Calculated properties

Au3Ag2In2Sn3 [Pm], at 3 GPa | optB88-vdW | N(E) within ~0.2 eV of E$_F$ 0.367 states/eV per atom
copper indium tin oxide (CuIn$_2$SnO$_6$) [P$\bar{6}$m2, hexagonal], (0001) in-plane biaxial strain of +1% | r2SCAN meta-GGA | N(E) within ~0.2 eV of E$_F$ 0.088 states/eV per atom | spin polarization near E$_F$ -53.08 % | highest spin moment of any atom 0.703 Bohr magnetons | strain energy E$_s$ 1.708 meV atom⁻¹ | direction-averaged in-plane stress σ$_{ip}$ (positive for tension) 2.403 GPa